## BaCu(CO3)F2 (Pbcm)
r2SCAN+U+rVV10 results
shear modulus G: 40 GPa
Young's modulus: 103 GPa